gaseous ZrCl3(hmds) (name: (bis(trimethylsilyl)amido)trichlorozirconium) was studied in ωB97M-V//ωB97X-D3(BJ), where its Zr-centred 4d character of the orbital holding the additional electron in the structurally relaxed anion equals 73 %, its Cl-centred 3p character of the orbital holding the additional electron in the structurally relaxed anion equals 9 %, its Zr-centred 5s character of the orbital holding the additional electron in the structurally relaxed anion equals 7 %, its fraction of the relaxed anion's excess-electron orbital outside the occupied free-atom shells equals 6 % and its r_rms of the extra electron's orbital in the relaxed anion equals 1.7 angstrom.